Computed values

At the DFT-r2SCAN level, monoclinic Hf₄MnCuP₂ (Pm) shows a closest Cu–P contact distance of 2.32 Å, a closest Mn–P contact distance of 2.35 Å and a closest Hf–P contact distance of 2.67 Å. At the DFT-r2SCAN level, trigonal SrZrV₂O₈ (P-3m1) shows a closest V–O contact distance of 1.63 Å, a closest Zr–O contact distance of 2.08 Å and a closest Sr–O contact distance of 2.65 Å. According to DFT-r2SCAN, tetragonal La₂RuInC (P4/mmm) has a closest Ru–C contact distance of 1.97 Å, a closest La–C contact distance of 2.72 Å and a closest La–In contact distance of 3.35 Å. According to r2SCAN+rVV10, triclinic C₁₂H₁₄CoN₄O₅Se₂ (P-1) has a closest O–H contact distance of 0.97 Å, a closest C–H contact distance of 1.08 Å, a closest C–N contact distance of 1.17 Å, a closest O–N contact distance of 1.33 Å, a dNN(C–C) of 1.37 Å and a closest C–Se contact distance of 1.77 Å. According to r2SCAN+rVV10, Sr2As (Pnnm) has a closest Sr–As contact distance of 3.09 Å. At the DFT-r2SCAN level, tetragonal RbTl(SH)₂ (I4/m) shows a closest H–S contact distance of 1.35 Å, a closest Tl–S contact distance of 3.18 Å and a closest Rb–S contact distance of 3.39 Å. At the DFT-r2SCAN level, tetragonal YFePd₆ (P4/mmm) shows a closest Fe–Pd contact distance of 2.71 Å, a dNN(Pd–Pd) of 2.71 Å and a closest Y–Pd contact distance of 2.83 Å. At the DFT-r2SCAN level, cubic AlNbO₄ (F-43m) shows a closest Al–O contact distance of 1.75 Å and a closest Nb–O contact distance of 1.84 Å. At the DFT-r2SCAN level, CaPd2Ga (P63/mmc) shows a closest Pd–Ga contact distance of 2.59 Å and a closest Ca–Pd contact distance of 3.00 Å. According to r2SCAN+rVV10, monoclinic ZnC₄N₂H₄I₂ (P2₁/m) has a closest C–H contact distance of 1.08 Å, a closest C–N contact distance of 1.34 Å, a closest Zn–N contact distance of 2.07 Å and a closest Zn–I contact distance of 2.52 Å. At the DFT-r2SCAN level, Li5AgSe3 (C2/c) shows a closest Li–Se contact distance of 2.58 Å and a closest Ag–Se contact distance of 2.67 Å. At the r2SCAN+rVV10 level, monoclinic Rb₆H₂ICl₃ (C2/m) shows a closest Rb–H contact distance of 3.06 Å, a closest Rb–Cl contact distance of 3.15 Å and a closest Rb–I contact distance of 3.46 Å. According to DFT-r2SCAN, tetragonal PdSe (P4₂/mmc) has a closest Pd–Se contact distance of 2.45 Å. At the DFT-r2SCAN level, orthorhombic Ti₂Ni₂Sn (Cmmm) shows a dNN(Ni–Ni) of 2.38 Å, a closest Ni–Sn contact distance of 2.52 Å and a closest Ti–Ni contact distance of 2.55 Å. According to DFT-r2SCAN, monoclinic Ag₅Zn₂Ga₅ (C2/m) has a closest Ag–Ga contact distance of 2.61 Å, a dNN(Zn–Zn) of 2.63 Å, a dNN(Ga–Ga) of 2.65 Å and a closest Ag–Zn contact distance of 2.71 Å. According to DFT-r2SCAN, monoclinic Na₂ZnAsH (P2₁/m) has a closest Zn–H contact distance of 1.71 Å, a closest Zn–As contact distance of 2.49 Å and a closest Na–H contact distance of 2.50 Å. According to DFT-r2SCAN, trigonal Mg₃Cu₂Zn₂P₄ (P-3m1) has a closest Cu–P contact distance of 2.26 Å, a closest Zn–P contact distance of 2.39 Å and a closest Mg–P contact distance of 2.76 Å. At the DFT-r2SCAN level, Chevrel-phase PuMo₆Se₈ shows a closest Mo–Se contact distance of 2.52 Å and a closest Pu–Se contact distance of 2.88 Å. According to DFT-r2SCAN, orthorhombic BaMg₂Pt (Cmcm) has a closest Mg–Pt contact distance of 2.75 Å and a closest Ba–Pt contact distance of 3.26 Å. According to r2SCAN+U, monoclinic NaAg₂CuF₆ (P2₁/c) has a closest Cu–F contact distance of 1.90 Å, a closest Na–F contact distance of 2.24 Å and a closest Ag–F contact distance of 2.35 Å. At the DFT-r2SCAN level, orthorhombic Pd₃Ag₃Au₂ (Immm) shows a closest Pd–Ag contact distance of 2.80 Å and a closest Pd–Au contact distance of 2.83 Å. According to DFT-r2SCAN, rhombohedral W₂Mn₃Si (R-3m) has a closest Mn–Si contact distance of 2.38 Å and a closest W–Mn contact distance of 2.79 Å. At the r2SCAN+rVV10 level, triclinic C₂₀H₆F₈N₆O₆ (P-1) shows a closest C–H contact distance of 1.08 Å, a closest C–N contact distance of 1.32 Å, a closest C–O contact distance of 1.32 Å and a closest C–F contact distance of 1.33 Å. According to DFT-r2SCAN, hexagonal Mg₁₄MnZn (P-6m2) has a dNN(Mg–Mg) of 3.05 Å, a closest Mg–Zn contact distance of 3.06 Å and a closest Mg–Mn contact distance of 3.07 Å.